formula & case & functional & remark & result \\
\hline
otherwise H-passivated Si(001)-(2×1) surface & band of the umbrella of SiH3 bonded to Si (one mode per cell) at the reacting site after the step Si2H6(g) → SiH3* + SiH3* (at the two atoms of one dimer (bare Si and bare C)), 2.4 nm² cell & r2SCAN+rVV10 & not checked against measurements; the product may have lower forms & integrated IR absorption intensity per cell, polarised along the surface normal 78 km/mol \\
clean hexagonal La2O3(0001) & band of the Hf-Cl stretch of Cl bonded to Hf and La (one mode per cell) at the reacting site after the step HfCl4 → HfCl3* + Cl*, 1.2 nm² cell & DFT (PBEsol) & not checked against measurements; other bonds also changed, which the equation doesn't show; the product may have lower forms; rough, from few k-points & infrared band strength per cell, summed over the two in-plane axes 160 km/mol \\
β-Si3N4(0001) with surface densities of 6.0 nm⁻² for NH2 and 6.0 nm⁻² for NH & band of the rock of CH3 bonded to C (mixed with the rock of CH3 bonded to N; one mode per cell) at the reacting site after the step N-Hf(NH2)(NEtMe)2* + NH3 → N-Hf(NH2)2(NEtMe)* + HNEtMe (earlier: Hf(NEtMe)4 binds at N-H and loses NEtMe as HNEtMe, then NH3 replaces the grafted group's NEtMe with NH2, releasing HNEtMe), 1.5 nm² cell & DFT (PBEsol) & not checked against measurements; the product may have lower forms & integrated IR absorption intensity per cell, polarised along the surface normal 2.5 km/mol \\
otherwise H-covered Ge(110) & band of the bend of GeH bonded to three Ge (4 modes per cell) at the reacting site after the step SiH4(g) → SiH3* + H* (at two bonded surface atoms (bare Ge and bare Ge)), 1.4 nm² cell & DFT (PBEsol) & not checked against measurements; the product may have lower forms & integrated IR absorption intensity per cell, polarised along the surface normal 2.3 km/mol \\
adsorbate-free Rh(111) & band of the rock of CH3 bonded to C (mixed with the twist of CH2 bonded to C and Zn; the 3rd highest in wavenumber of 4 such; 3 modes per cell) at the reacting site after the step ZnEt2 → ZnEt* + Et*, 1.0 nm² cell & rev-vdW-DF2 & not checked against measurements; the product may have lower forms & integrated IR absorption intensity per cell, polarised along the surface normal 0.9 km/mol \\
α-cristobalite SiO2(101) with a single-silanol density of 4.9 nm⁻² & band of the C-C stretch of CH3 bonded to C (mixed with the rock of CH3 bonded to C; the higher in wavenumber of 2 such; one mode per cell) at the reacting site before the step O-Hf(NEtMe)(OH)2* + H2O → O-Hf(OH)3* + HNEtMe (earlier: Hf(NEtMe)4 binds at O-H and loses NEtMe as HNEtMe, then H2O replaces the grafted group's NEtMe with OH, releasing HNEtMe (twice)), 1.6 nm² cell & rev-vdW-DF2 & not checked against measurements & integrated IR absorption intensity per cell, polarised along the surface normal 0.0 km/mol \\
AlN(10-10) slab with a single H adsorbed on every top-layer N and a single OH on every top-layer Al & band of the bend of NH bonded to three Al (the 3rd highest in wavenumber of 3 such; 2 modes per cell) at the reacting site after the step O-H* + MoO2Cl2 → O-MoO2Cl* + HCl, 0.9 nm² cell & r2SCAN+rVV10 & not checked against measurements; the product may have lower forms & integrated IR absorption intensity per cell, polarised along the surface normal 30 km/mol \\
bare GaN(10-10) & band of the Hf-Cl stretch of Cl bonded to Hf (one mode per cell) at the reacting site after the step HfCl4 → HfCl3* + Cl*, 1.0 nm² cell & DFT (PBEsol) & not checked against measurements; the product may have lower forms; less sure, as it couples to atoms that were held & integrated IR absorption intensity per cell, polarised along the surface normal 22 km/mol \\
adsorbate-free Ir(111) & band of the bend of IrH bonded to 9 Ir (the lower in wavenumber of 2 such; one mode per cell) at the reacting site before the step Me* + H* → CH4 (earlier: CH4 dissociates at a bond to H), 1.0 nm² cell & rev-vdW-DF2 & not checked against measurements & integrated IR absorption intensity per cell, polarised along the surface normal 0.0 km/mol \\
adsorbate-free Ru(0001) & band of the W-C stretch of C bonded to O and W (2 modes per cell) at the reacting site before the step W(CO)5* → W(CO)4* + CO* (earlier: W(CO)6 dissociates at its bond to CO), 1.0 nm² cell & DFT (PBEsol) & not checked against measurements & integrated IR absorption intensity per cell, polarised along the surface normal 4.7 km/mol \\
OH-terminated amorphous HfO2 (6.7 OH nm⁻²) & band of the bend of OH bonded to two Hf (mixed with the antisymmetric Hf-O stretch of OH bonded to two Hf; the 5th highest in wavenumber of 6 such; 3 modes per cell) at the reacting site before the step O-H* + O-HfCl3* → (O)2HfCl2* + HCl (earlier: HfCl4 binds at O-H and loses Cl as HCl), 1.2 nm² cell & DFT (PBEsol) & not checked against measurements; one small patch, and a learned potential made the glass & integrated IR absorption intensity per cell, polarised along the surface normal 68 km/mol \\
bare W(110) & band of the C-C stretch of CH2 bonded to C and Ru (mixed with the C-C stretch of CH3 bonded to C; one mode per cell) at the reacting site after the step Ru(dmbd)(CO)3 → Ru(dmbd)(CO)2* + CO* (dmbd = 2,3-dimethylbutadiene), 1.1 nm² cell & r2SCAN+rVV10 & not checked against measurements; the product may have lower forms & integrated IR absorption intensity per cell, polarised along the surface normal 0.6 km/mol \\
Si0.5Ge0.5(100)-(2×1), with one H on each dimer atom & band of the bend of SiH bonded to three Ge (2 modes per cell) at the reacting site before the step Si-H* + Hf(NEtMe)4 → Si-Hf(NEtMe)3* + HNEtMe, 1.2 nm² cell & DFT (PBEsol) & not checked against measurements; one random arrangement of the alloy & integrated IR absorption intensity per cell, polarised along the surface normal 0.1 km/mol \\
adsorbate-free Mo(110) & band of the C-H stretch of CH3 bonded to Al and Mo (the higher in wavenumber of 2 such; one mode per cell) at the reacting site after the step AlHMe2 → AlMe2* + H*, 1.1 nm² cell & rev-vdW-DF2 & not checked against measurements; the product may have lower forms & integrated IR absorption intensity per cell, polarised along the surface normal 2.0 km/mol \\
OH-terminated amorphous InGaZnO4 (6.9 OH nm⁻²) & band of the bend of OH bonded to Ga and Ti (the lower in wavenumber of 2 such; one mode per cell) at the reacting site after the step O-H* + TiCl4 → O-TiCl3* + HCl, 1.2 nm² cell & DFT (PBEsol) & not checked against measurements; one small patch, and a learned potential made the glass; the product may have lower forms; rough, from few k-points & infrared band strength per cell, summed over the two in-plane axes 64 km/mol \\
4H-SiC(0001), with one OH on each top Si atom & band of the bend of OH bonded to Si (the higher in wavenumber of 2 such; one mode per cell) at the reacting site after the step O-H* + SiMe3(NMe2) → O-SiMe3* + HNMe2, 1.0 nm² cell & DFT (PBEsol) & not checked against measurements; an idealized termination; the product may have lower forms; rough, from few k-points & infrared band strength per cell, summed over the two in-plane axes 140 km/mol \\